Q: What does PET-MAD-S 1.6 (machine-learned potential) give for wurtzite InAs (uniaxially strained by +2% along [11-20], zero transverse strain)?
A: The lowest optical-branch frequency at the BZ center (negative for an imaginary mode) is 46.35 cm^-1.

Task: estimate the r²SCAN+D3(BJ)-ATM result for tetragonal Ca3MgSc2Ag6 in I4mm.
Answer: formation enthalpy -0.25 eV per atom